PBE gives SrSi₂ in P4₃32 (remark: doubtful: the k-points may have missed a band edge, or a crossing of bands) a calculated gap between filled and empty levels of 0.073 eV.
PBE predicts that mercury on the gallium site (HgGa) (site 2 of 4) in InGa₄AlSb₆ in P3m1 (1 out of 12) has a calculated gap between filled and empty levels of 0.000 eV.